Calculated properties

## CsNO2 (caesium nitrite) (P3_121, #152)
r2SCAN shifted to the HSE06 gap results
refractive index at 589 nm (across c): 1.57
refractive index at 589 nm (along c): 1.70

## Ca3CoIrO6 (C2/c)
r2SCAN+U shifted to the HSE06 gap results
refractive index at 589 nm (at 33° from b): 1.59
refractive index at 589 nm (at 48° from c): 1.95
refractive index at 589 nm (at 36° from a): 2.21